Simulation summary

Mg2HgZn2Te5 (R3m, rhombohedral), (11-20) facet, 4.5 Å slab | PET-OMat-S (machine-learned potential) | surface energy γ: 0.18 J/m2
BaSi (Cmcm), (100) surface, 7.4 Å film | BLYP | density of states N(E) averaged over approximately EF ± 0.2 eV: 0.836 states/eV per atom
AlCu (C2/m, monoclinic), (100) facet, 17.3 Å slab | DFT (PBE) | theoretical band gap: 0.00 eV [measured: bulk AlCu (body-centered orthorhombic): band gap 0 eV (metallic, no gap)]
tetragonal silicon(IV) sulfide, (110) facet, 7.6 Å slab | PBE+D3 (remark: doubtful: it includes the strain energy of another functional's geometry) | surface energy γ: 0.70 J/m2
zinc-blende GeC (F-43m) | PET-OMat-S (machine-learned potential) | mixing energy relative to C and Ge in the Fd-3m structure: 366.4 meV atom⁻¹
PtAuSn8, (010) film, thickness t ≈ 12 Å (ordered-cell indices) | DFT (PBE) | density of states N(E) averaged over approximately EF ± 0.2 eV: 0.458 states/eV per atom
ordered SnS1.4Se0.6 (Cm, monoclinic) | PBE+D3(BJ) | E_f: -0.48 eV/atom
corundum-type indium sesquioxide, (0001) facet, 9.8 Å slab | DFT (PBE) | VBM depth below vacuum: 6.40 eV [measured: In2O3 (Ia-3): ionisation energy 8.15 eV]